SiO₂ film on (112̄0)-oriented 4H-SiC, O vacancy (charge 0; 0.6 Å into the amorphous SiO2 from the interface; nearest its centre are Si at 1.3 Å, Si at 1.5 Å and O at 2.3 Å) in a stack by PBEsol on HSE06 geometries (remark: atoms' shifts narrowly missed their lab check; one small model of the interface) -> defect-induced initial-state Si 2p core-level shift for one atom 3.4 Å from the defect center -0.11 eV, defect-induced initial-state O 1s core-level shift for one atom 3.5 Å from the defect center 0.02 eV, defect-induced initial-state Si 2p binding-energy shift for one atom 3.6 Å from the defect center (lower-valued of 2 site types at that distance) 0.00 eV, defect-induced ΔE_B(Si 2p) (initial state, one atom 3.6 Å from the defect center, higher of 2 distinct values there) 0.12 eV